Calculated properties

* Cd4Hg3Se3Te4 [Cm], neutral Te vacancy (site 4 of 4), 42-atom cell: DFT-r2SCAN average nearest-neighbor outward relaxation at the defect site -0.401 Å, max. displacement of host atoms 0.921 Å
* ordered Ga0.75Al0.25P0.5As0.5 [Fmm2], neutral As vacancy, supercell of 32 atoms: DFT-r2SCAN average nearest-neighbor outward relaxation at the defect site -0.135 Å, max. displacement of host atoms 0.540 Å